Computed values

r2SCAN predicts that a Zn atom (bonded to 4 O; 3.45 Å from the defect) at an O vacancy with one H 2.7 Å away (charge -1; as H on metal; the missing O was bonded to 1 In and 3 Zn; the metals nearest to the vacant site are Zn at 1.6 Å, Zn at 1.8 Å, In at 2.0 Å, Zn at 2.2 Å and Zn at 3.1 Å) in amorphous InGaZnO_x (In/Ga/Zn molar ratio 5/1/6) (remark: such values missed their lab check; a learned potential made the glass; it may ionize in a larger cell; metals trap two of the electrons, and in HSE06 such forms are almost never as stable as charge +1; the sign means little, as η is near 1) has a ⁶⁷Zn NQCC (C_Q) of -11.9 MHz and an electric field gradient asymmetry parameter of 0.98. HSE06 on r2SCAN geometries gives a Zn atom (bonded to 4 O at 1.89 to 2.04 Å) in amorphous Ga-Zn oxide (Ga:Zn = 1:1) (defect-free, quenched sample 4) (remark: such values missed their lab check; a learned potential made the glass) a ⁶⁷Zn NQCC (C_Q) of 13.9 MHz.